DFT results

We ran HSE06 on an O dangling bond (backed by one Si) near the interface of SiO2 on Si(110) (model 2) (3.6 Å into the amorphous SiO2 from interface 2) (remark: one site in one model; shallow levels aren't counted; a metastable neutral radical may be missing) and found that its equilibrium charge state for any Fermi level position in the Si gap is -1 e.